formula; symmetry; system; theory; strain energy per atom [meV per atom]; average of the two in-plane principal stresses (tension taken as positive) [GPa]
ordered Mg₀.₇₅Hg₀.₂₅O; Cmmm; (100) plane strained biaxially by -2.25%; PET-OMAD-S (machine-learned potential); 8.498; -5.649